formula  symmetry  case  functional  remark  result
BiSnIn$_{2}$Au$_{2}$  Cm  -  HSEsol  -  volume 24.6 Å³/atom
SnTiS$_{4}$  P3m1  V$_{\mathrm{Sn}}$[0] (site 1 of 2), 36-atom cell  r2SCAN+D3(BJ)  -  mean outward shift of the defect site's first shell of neighbours -0.046 Å; largest shift of a host atom 0.083 Å
Ga$_{3}$NAsSb  Imm2  -  MS-PBEl  doubtful: it includes the strain energy of another functional's geometry  formation energy 0.06 eV/atom
Ba3Mg2Cu2Sb4  P-3m1  neutral Ba vacancy (9-fold site), 44-atom cell, from the pure elements  r²SCAN  -  formation energy 4.29 eV